First-principles data

According to HSE06, Be on B's site next to C on B's site in h-BN (space group P63/mmc) (at the measured lattice, charge -1, Cs symmetry) has a ⟨d(C–N)⟩ over 2 N neighbors of the defect C of 1.384 Å.